First-principles data

## LiPbP3O9 (P-1, No. 2)
r2SCAN results
elastic stiffness constant C11: 159 GPa
elastic stiffness constant C12: 33.9 GPa
elastic stiffness constant C13: 28.6 GPa
elastic stiffness constant C22: 96.7 GPa
elastic stiffness constant C23: 19.6 GPa
elastic stiffness constant C33: 66.0 GPa

## Ca2InAl (Amm2)
r2SCAN results
elastic stiffness constant C11: 90.2 GPa
elastic stiffness constant C12: 24.5 GPa
elastic stiffness constant C13: 22.1 GPa
elastic stiffness constant C22: 36.0 GPa
elastic stiffness constant C23: 24.5 GPa
elastic stiffness constant C33: 80.5 GPa

## La2Nb3Si4 (P2_1/c, No. 14)
r2SCAN results
elastic stiffness constant C46: 1.5 GPa

## Ba3Ga2N4 (C2/c, No. 15)
r2SCAN results
elastic stiffness constant C46: 8.4 GPa

## Rb2AuSbS4 (Pbcm, No. 57)
r2SCAN+rVV10 results
elastic stiffness constant C44: 6.2 GPa
elastic stiffness constant C55: -0.1 GPa
elastic stiffness constant C66: 0.5 GPa

## La2MnNi4Ge3 (P-4m2)
r2SCAN results
elastic stiffness constant C11: 195 GPa
elastic stiffness constant C12: 56.1 GPa
elastic stiffness constant C13: 95.4 GPa
elastic stiffness constant C33: 153 GPa
elastic stiffness constant C44: 47.6 GPa
elastic stiffness constant C66: 30.0 GPa

## PdV2Se4S2 (C2/m, No. 12)
r2SCAN+rVV10 results
elastic stiffness constant C46: -1.5 GPa

## VCrC2 (R-3m)
r2SCAN results
elastic stiffness constant C11: 558 GPa
elastic stiffness constant C12: 149 GPa
elastic stiffness constant C13: 157 GPa
elastic stiffness constant C33: 508 GPa
elastic stiffness constant C44: 212 GPa
elastic stiffness constant C14: 14.2 GPa